Simulation summary

## theta-Al2Cu [I4/mcm], (100) surface, 12.0 Å film
r2SCAN meta-GGA results
work function: 4.49 eV

## SnPb₂ZnO₅ [No. 156], substitutional Cl impurity at the O site (site 2 of 5), 1 in 20
rev-vdW-DF2 results
lattice constant a: 3.401 Å
lattice constant c: 15.29 Å
mean distance from the doped site to its 3 nearest neighbours: 2.809 Å
change in volume per atom: 6.214 %

## HfTi5N6 [C2/m], (100) surface, 6.5 Å film
DFT (PBE) results
surface energy: 1.47 J/m2

## Ga₃P₂As [No. 119], neutral missing Ga atom (next to 2 As and 2 P), 30-atom cell, from the pure elements
DFT (PBEsol) results
defect formation energy: 3.66 eV

## ordered In₀.₅Ga₀.₅As [No. 156], neutral missing As atom (site 6 of 6), 36-atom cell
DFT-LDA results
computed gap between filled and empty levels: 0.000 eV

## Cd₈Se₃STe₄ [No. 156]
DFT (PBE) results
remark: doubtful: it includes the strain energy of another functional's geometry
energy of mixing from Cd2STe and Cd2SeTe in the P3m1 structure: 0.076 meV/atom

## ZrZnO₃ [No. 161]
DFT (PBEsol) results
mean electron mass: 0.49 m_e

## GaInSSe, two-dimensional (2D) nanosheet
vdW-DF-C09 results
remark: doubtful
electron affinity: 3.93 eV